Simulation summary

Crystal & Method & Remark & Energy cost of forming the defect [eV] \\
\hline
O$_{3c}$ vacancy with one Mg neighbor in HfO$_{2}$ under Δμ(O) = −2 eV & hybrid DFT (HSE06) & Fermi level 2 eV below the conduction edge & 2.04 \\